Crystal	Symmetry	Method	Remark	net magnetic moment μ [μB/atom]
cubic TmHg	Pm-3m	r2SCAN	4f moments left out	0.00